Simulation summary

glassy InGaZnO₄, Ga atom (with a share of the trapped electrons; neighbours O at 1.84, 1.90 and 1.99 Å; nearest metal Zn at 2.51 Å; 1.69 Å from the defect) at an O vacancy (charge 0; the missing O was bonded to 1 In, 1 Ga and 2 Zn; nearest metals Ga at 1.7 Å, Zn at 1.8 Å, Zn at 2.3 Å, In at 2.4 Å and Zn at 3.2 Å) | LAK on r²SCAN geometries (remark: such values missed their lab check; a learned potential made the glass) | quadrupole coupling C_Q of ⁷¹Ga: -25.2 MHz | field-gradient asymmetry η: 0.76